With r2SCAN+rVV10, we obtain for rhombohedral KYTe2 (R-3m, No. 166) a density of 4.55 g/cm³, an energy above competing phases of -161 meV/atom and a cohesive energy of 4.23 eV/atom.
With r2SCAN+rVV10, we obtain for defect chalcopyrite CdIn2Te4 (I-4) a static dielectric constant of 11.5.
Calculations on rhombohedral B2S3 (boron sulfide) (R-3c, No. 167) with DFT (r2SCAN) yield a calculated Kane energy of the transition across the least direct gap of 0.64 eV.
Calculations on MgBeCl4 (I-4) with r2SCAN+rVV10 yield a volume of 23.5 Å³/atom.
With r2SCAN+rVV10, we obtain for rhombohedral Pt2InSe3 (R-3m, No. 166) a density of 8.95 g/cm³, an energy above competing phases of 57 meV/atom and a cohesive energy of 4.29 eV/atom.
Calculations on BeTe (P63mc) with a fit to the RPA's screening (on r2SCAN's bands) yield an inverse range of the screening of 1.21 Å⁻¹.
With rev-vdW-DF2, we obtain for monoclinic WB2Se3S (Cm, No. 8) a calculated band gap of 1.52 eV.
Calculations on hexagonal Na4ZnPBr3 (P63/mmc, No. 194) (gap: HSE06, wavelength: 589, thickness: 500) with an independent-particle absorption spectrum (r2SCAN, shifted to HSE06's gap) yield a calculated height of the onset of absorption above the band gap of 0.01 eV, a refractive index at 589 nm of 2.22 and a birefringence at 589 nm of 0.454.
With DFT (r2SCAN), we obtain for ferroelectric lithium niobate (R3c, No. 161) a density of 4.64 g/cm³, an energy above competing phases of -27 meV/atom and a cohesive energy of 6.10 eV/atom. Experimentally, it has a density of 4.7 g/cm³ (point group 3m, single crystal).
Calculations on TaNbSn (Cmcm) with PBEsol, quasi-harmonic to first order yield a mean linear thermal expansion at 300 K by PBEsol of 7.1 10⁻⁶/K, a mean linear thermal expansion from 300 to 1000 K by PBEsol of 7.4 10⁻⁶/K, a mean Grüneisen parameter at 300 K by PBEsol of 1.69 and a thermal pressure coefficient at 300 K by PBEsol of 3.62 MPa/K.
Calculations on half-Heusler ZrIrAs with r2SCAN+rVV10 yield an electron effective mass of 0.15 m_e.
Calculations on orthorhombic CuSiPS (Pmn21, No. 31) with hybrid DFT (HSE06) yield a calculated least direct gap of 1.13 eV.
With DFT (r2SCAN), we obtain for monoclinic CsVWO6 (Cm, No. 8) an electronic permittivity of 3.64, a lowest optical vibration of 43 cm⁻¹, a highest vibration at Γ, with the longitudinal shift of 1015 cm⁻¹, a largest principal refractive index of 1.99 and a largest principal Born charge of V of 5.24 e.
Calculations on monoclinic CsIF2 (C2/m, No. 12) with r2SCAN+rVV10 yield a field gradient Vzz at I of 201.99 10²¹ V/m², an asymmetry η of the gradient at I of 0.00 and a frequency of ¹²⁷I's highest NQR line of 1008.1 MHz.
Calculations on monoclinic MgTeO4 (P2/c, No. 13) with hybrid DFT (HSE06) yield a calculated least direct gap of 3.76 eV.
With r2SCAN+rVV10, we obtain for orthorhombic K2CuGaP2 (Pmma, No. 51) a formation energy of -0.50 eV/atom.
Calculations on Li4Sr3Ti2N6 (C2/m) with r2SCAN with independent particles and HSE06's gap, at long wavelengths yield a long-wave birefringence by independent particles of 0.145 and a long-wave refractive index by independent particles of 2.28.
Calculations on tetragonal PbBiO2Br (lead bismuth oxybromide) (P4/mmm, No. 123) with DFT (r2SCAN) yield an electronic permittivity of 5.72, a lowest optical vibration at Γ of 26 cm⁻¹, a highest vibration at Γ, with the longitudinal shift of 494 cm⁻¹ and a mean frequency of the polar vibrations of 79 cm⁻¹.
With r2SCAN, for the best-conducting or the mean polarisation, we obtain for antiperovskite Nd3InC (remark: above a zero of ε1 at 0.27 eV that is too damped to count) an energy of the lowest plasmon for the best-conducting or the mean polarisation of 7.27 eV.
With r2SCAN with independent particles and HSE06's gap, we obtain for Ag5Au3S4 (R-3m) (gap: HSE06, wavelength: 800, thickness: 500) a spread of the onset of absorption between polarisations of 0.11 eV, an absorption coefficient at 800 nm of 0.00 per μm, a limiting solar efficiency of a film 500 nm thick of 16.5 % and an electronic permittivity by independent particles of 8.61.
With rev-vdW-DF2, we obtain for hexagonal CsSb4O6I (P6/mmm, No. 191) a formation energy of -1.40 eV/atom.
With DFT (r2SCAN), we obtain for trigonal Be2TaN3 (P-3m1, No. 164) a calculated Kane energy of the transition across the least direct gap of 0.65 eV.
With DFT (PBE), we obtain for hexagonal BaZnP (P63/mmc, No. 194) a volume of 24.8 Å³/atom.
With r2SCAN+D4, we obtain for orthorhombic LiWSbO6 (Pbcn, No. 60) a density of 6.88 g/cm³ and an energy above competing phases of 59 meV/atom.
Calculations on CuZn2AlS4 (I-4) (temperature: 300, bands: hse06, carriers: holes, doping: 19) with perturbation theory (r2SCAN) yield an electronic permittivity, as AMSET was given it of 5.7.
Calculations on cubic CoBe (Pm-3m, No. 221) with DFT (r2SCAN) yield a density of 6.62 g/cm³, an energy above competing phases of 4 meV/atom, a cohesive energy of 4.44 eV/atom and a states at Fermi level of 0.85 per eV per atom. Experiment gives CoBe (Pm-3m) a density of 6.307 g/cm³ (X-ray density).
Calculations on KTh2Se6 (I4/mmm) with r2SCAN+rVV10 yield a share of sunlight that a flat surface absorbs of 56 %, a plasmonic quality −ε1/ε2 at 633 nm of 0.00, a reflectance at 633 nm of 42 %, a transmittance of daylight through a film 200 nm thick of 1 % and a contrast of the reflectance between polarisations at 633 nm of 25 points.
Calculations on orthorhombic Cs3GeI3Br2 (Amm2, No. 38) with DFT (r2SCAN) yield a volume of 47.9 Å³/atom.
With DFT (r2SCAN), we obtain for trigonal Sr2LaN2Cl (P-3m1, No. 164) a magnetic moment of 0.00 μB/atom.
Calculations on Rb2HfI4Br2 (I4/mmm) with DFT (r2SCAN) yield a magnetic moment of 0.00 μB/atom.
Calculations on CaNiAs (P63/mmc) with DFT (r2SCAN) yield a formation energy of -0.91 eV/atom.
Calculations on orthorhombic NbOF3 (niobium oxytrifluoride) (Fmmm, No. 69) with r2SCAN+rVV10 yield an energy above competing phases of 34 meV/atom.